1. AuAl (space group P21/m, monoclinic), N–vacancy defect pair (N_i–V_Al), vacancy on the 2e Al site whose nearest neighbor is Au at 2.59 Å, in a hole beside the vacant site, cell with β = 92°: DFT-r2SCAN (remark: not checked against measurements; a lower pair with a displaced host atom isn't counted; only metastable, as the same atoms are lower as a pair) defect formation energy relative to the lowest-energy N site at the Au-rich limit where a native defect becomes spontaneous 1.13 eV, defect formation energy relative to the lowest-energy N site at the Al-rich limit where a native defect becomes spontaneous 3.06 eV, formation energy relative to the most stable N site, at the midpoint of the chemical potential range 2.10 eV
2. Al3Zr (space group I4/mmm), interstitial N next to a vacancy of Al, vacancy on the 4d Al site, in a hole beside the vacant site, D023 structure: RPBE (remark: not checked against measurements) defect formation energy relative to the lowest-energy N site at the Al-rich limit where a native defect becomes spontaneous 1.96 eV, defect formation energy relative to the lowest-energy N site at the Zr-rich limit where a native defect becomes spontaneous 0.42 eV, formation energy relative to the most stable N site, at the midpoint of the chemical potential range 0.83 eV
3. CaSi2 (space group R-3m, rhombohedral), N–vacancy defect pair (N_i–V_Ca), in a hole beside the vacant site: RPBE (remark: not checked against measurements; probably only metastable against splitting into two defects) defect formation energy relative to the lowest-energy N site at the Ca-rich limit where a native defect becomes spontaneous 2.90 eV, defect formation energy relative to the lowest-energy N site at the Si-rich limit where a native defect becomes spontaneous 0.64 eV, formation energy relative to the most stable N site, at the midpoint of the chemical potential range 1.77 eV